Calculations on a film of tetragonal HfO2(100) on cubic SnTe(110) with r2SCAN+rVV10 yield a work of interfacial separation of 0.842 J/m2, a shortest interfacial contact distance of 2.09 Å and an interfacial dipole of -1.35 eV. With r2SCAN, we obtain for CdCu2In2Se5 (space group Cm) an atomic volume of 25.4 A^3/atom. With r2SCAN+rVV10, we obtain for F4Ge (space group I-43m) a formation energy per atom of -2.54 eV per atom. Calculations on a film of orthorhombic ZrPtGe(001) on TiO2(110) [P42/mnm] with r2SCAN+rVV10 yield a shortest interfacial contact distance of 2.06 Å and an interfacial dipole of -1.16 eV. Calculations on TaSi2/GaAs(100) with r2SCAN yield an energy per unit interface area of 1.66 J/m2. Calculations on a Mo0.25W0.75Se2/PtSeS van der Waals heterostructure with r2SCAN+rVV10 with HSE06 band edges (remark: this method failed a lab check: barrier for holes) yield an Ev(PtSeS) - Ev(Mo0.25W0.75Se2) of -1.27 eV. Calculations on rhombohedral Bi3Se4(0001)/zinc-blende AlSb(111)B with r2SCAN+rVV10 with HSE06 band edges (remark: this method failed a lab check: a barrier's change between two metals on one substrate) yield a ΦBn of 1.22 eV and a ΦBp of 0.332 eV. With an optimally tuned hybrid with spin-orbit coupling, we obtain for AgAl2CuTe4 (space group I-4) a calculated band-gap energy of 2.27 eV. With r2SCAN, we obtain for Be/Ga2AsP(110) an energy per unit interface area of 1.72 J/m2. Calculations on a film of tetragonal Mn2Au(001) on cubic GaN(100) with r2SCAN+rVV10 yield a shortest interfacial contact distance of 1.94 Å and an interfacial dipole of -2.99 eV. Calculations on the rhombohedral KNdTe2(0001)/cubic Si(100) interface, fit 3 with r2SCAN+rVV10 with HSE06 band edges (remark: 4f levels left out) yield an Ev(KNdTe2) - Ev(Si) of -0.418 eV and an Ec(KNdTe2) - Ec(Si) of 0.0551 eV. Calculations on Cd4Se3Te (space group Pmm2) with HSE06 with spin-orbit coupling where it matters, averaged at 300 K, over all directions yield a direction-averaged hole mass from HSE06 of 0.47 m_e. Calculations on the BaTiO3/BaZr0.25Ti0.75O3 heterojunction, (001) orientation, at the in-plane lattice constant of SmScO3 with a dielectric-dependent hybrid with spin–orbit coupling (remark: this method failed a lab check: barrier for electrons) yield an Ec(BaZr0.25Ti0.75O3) - Ec(BaTiO3) of -0.168 eV. Calculations on a film of proustite Ag3AsS3(11-20) on cubic InP(100) with r2SCAN+rVV10 yield a work of interfacial separation of 1.02 J/m2, a shortest interfacial contact distance of 2.36 Å and an interfacial dipole of 0.477 eV. Calculations on SiW (space group P4/nmm) with r2SCAN yield a volumetric mass density of 12.58 g/cc, a decomposition energy (negative if stable) of 6 meV per atom, an atomization energy per atom of 6.55 eV per atom and a total DOS at the Fermi energy of 0.19 per eV per atom. With r2SCAN+rVV10 with HSE06 band edges, we obtain for Cc Cu2SiS3(010) on Fm-3m LiI(110) an Ev(Cu2SiS3) - Ev(LiI) of 1.35 eV and an Ec(Cu2SiS3) - Ec(LiI) of -1.11 eV. Calculations on the rhombohedral MgPdF6(01-12)/monoclinic Ca3V2O8(100) interface with r2SCAN+rVV10 with HSE06 band edges yield an Ev(MgPdF6) - Ev(Ca3V2O8) of -2.62 eV and an Ec(MgPdF6) - Ec(Ca3V2O8) of -3.38 eV. With r2SCAN+rVV10 with HSE06 band edges, we obtain for cubic TiN(100)/tetragonal AcOCl(001) (remark: this method failed a lab check: a barrier's change between two metals on one substrate) a ΦBn of 0.712 eV and a ΦBp of 4.98 eV. With r2SCAN+rVV10, we obtain for Pmn21 Cu2CdSiSe4(010) on Cmcm AgCuS(100) a work of interfacial separation of 0.473 J/m2, a shortest interfacial contact distance of 2.31 Å and an interfacial dipole of -0.257 eV. With r2SCAN+rVV10, we obtain for a film of cubic Fe(100) on orthorhombic SrRuO3(010) a work of interfacial separation of 4.33 J/m2, a shortest interfacial contact distance of 1.91 Å and a contact potential difference of -0.856 eV. Calculations on V-doped Al at 800 K with r2SCAN yield a solute relaxation volume of -3.06 Å3. Calculations on AlC2Ta3 MAX phase with r2SCAN+rVV10 yield a work of adhesion to Ru(0001) (r2SCAN+rVV10) of 6.04 J/m2 and a wetting ratio Wad/2γ with Ru(0001) (r²SCAN+rVV10) of 0.937. With r2SCAN+rVV10 with HSE06 band edges, we obtain for SnSb2Te4 on PtSeTe an Ec(SnSb2Te4) - Ec(PtSeTe) of -0.649 eV. Calculations on the Zn0.125Cd0.875Te/Hg0.3125Mg0.6875Se0.125Te0.875 heterojunction, (001) orientation, at the in-plane lattice constant of Zn0.25Cd0.75Te with HSE06 with spin–orbit coupling yield an Ec(Hg0.3125Mg0.6875Se0.125Te0.875) - Ec(Zn0.125Cd0.875Te) of -0.0576 eV, an Ev(Zn0.125Cd0.875Te) - Ev(Hg0.3125Mg0.6875Se0.125Te0.875) of 0.317 eV, a calculated band gap of Zn0.125Cd0.875Te of 1.30 eV and a calculated band gap of Hg0.3125Mg0.6875Se0.125Te0.875 of 1.56 eV. With r2SCAN+rVV10, we obtain for a film of scheelite-type ZrGeO4(001) on orthorhombic ScAlN2(010) [wurtzite (10-10)], fit 2 a work of interfacial separation of 2.11 J/m2, a shortest interfacial contact distance of 1.84 Å and an interfacial dipole of 2.08 eV. Calculations on Fm-3m Au(111) on P-421m BaSe3(100) with r2SCAN+rVV10 (remark: this method failed a lab check: work of separation) yield a work of interfacial separation of 0.817 J/m2. With r2SCAN+rVV10, we obtain for Fm-3m K2O(111) on P21 Te2O5(100) a work of interfacial separation of 1.74 J/m2, a shortest interfacial contact distance of 1.86 Å and an interfacial dipole of -5.51 eV. With r2SCAN+rVV10 with HSE06 band edges, we obtain for the cuprite Cu2O(110)/cubic PbS(110) interface, fit 2 an Ev(Cu2O) - Ev(PbS) of -0.619 eV and an Ec(Cu2O) - Ec(PbS) of 0.890 eV. With r2SCAN with HSE06 band edges, we obtain for a HfSi/amorphous HfO2 stack (remark: a learned potential made the glass; doubtful) a ΦBp of 4.29 eV. Calculations on a film of cubic MgS(100) on cubic Y2O3(110) with r2SCAN+rVV10 yield a work of interfacial separation of 0.771 J/m2, a shortest interfacial contact distance of 2.01 Å and an interfacial dipole of 1.34 eV. Calculations on cubic HfRu(100)/PbFCl-type NdOCl(001) with r2SCAN+rVV10 with HSE06 band edges (remark: this method failed a lab check: a barrier's change between two metals on one substrate; 4f levels left out) yield a ΦBn of 1.46 eV and a ΦBp of 4.48 eV. With r2SCAN+rVV10, we obtain for a film of cubic PbSe(110) on half-Heusler DyNiSb(110) a work of interfacial separation of 1.99 J/m2, a shortest interfacial contact distance of 2.49 Å and an interfacial dipole of 0.162 eV.